First-principles data

A Ru-on-Ti substitution (RuTi) in TiAu4 in No. 12 (1 in 6) was studied in HSE (remark: doubtful), where its substitution energy equals 2.1 eV.